Calculated properties

With DFT (PBE), we obtain for Ni2AsBi (P-6m2) (+1.5% biaxial strain in the (0001) plane, other dimensions held) a density of states within about 0.2 eV of the Fermi level of 0.665 states/eV per atom and a mean Fermi velocity of 5.211 10⁵ m/s.

Calculations on B1 AlP with optB88-vdW yield a density of states within about 0.2 eV of the Fermi level of 0.345 states/eV per atom, a mean Fermi velocity of 6.223 10⁵ m/s, a shear modulus (Hill average) of 51.06 GPa, a Young's modulus (Hill average) of 130.2 GPa, an elastic constant C11 of 175.8 GPa and an elastic constant C12 of 57.19 GPa.